First-principles data

## Ge(TeO3)2 (space group P21/c), at 300 K
r²SCAN results
median speed of the phonons responsible for heat conduction along the hardest heat-flow direction: 1.3 km s⁻¹
τ_median of heat carriers along the axis of smallest κ: 24 ps

## monoclinic Sc2OSe2 (space group C2/m), at 300 K
r²SCAN results
median speed of the phonons responsible for heat conduction along the hardest heat-flow direction: 2.1 km s⁻¹
τ_median of heat carriers along the axis of smallest κ: 20 ps